compound, case, functional, remark, result
cubic ZnS, "(Cl_{S}–V_{Zn}) defect complex, charge -1, atom: S with 3 Zn at 2.26 to 2.27 Å, 2.2 Å from the defect", r²SCAN ΔSCF, "such values missed their lab check, which had only other elements", core-level S 2p binding-energy shift (relative to the perfect crystal) -1.23 eV; initial-state part of the S 2p shift (relative to the perfect crystal) -1.29 eV; final-state (screening) part of the S 2p shift (relative to the perfect crystal) 0.06 eV
4H-SiC, "(S_{C}–Fᵢ) defect complex, 4H polytype, charge -1, on the C site with 4 Si at 1.88 to 1.90 Å, atom: S with 4 Si at 2.20 to 2.30 Å and 1 F at 2.32 Å, part of the defect", r²SCAN ΔSCF, "such values missed their lab check, which had only other elements", core-level S 2p binding-energy shift (relative to S on C's site at charge +2) -1.97 eV; initial-state part of the S 2p shift (relative to S on C's site at charge +2) -1.84 eV; final-state (screening) part of the S 2p shift (relative to S on C's site at charge +2) -0.13 eV